Computed values

A neutral Ga-on-P antisite (site 1 of 4) in InGa7P7As (space group Cm) (32-atom cell, from the pure elements) was studied in DFT (PBEsol), where its formation energy E$_f$ equals 2.48 eV.
Within hybrid DFT (HSE06), a neutral Ti vacancy in TiSi4C5 (space group I-4) (40-atom cell, from the pure elements) is found to have a formation energy E$_f$ of 7.40 eV.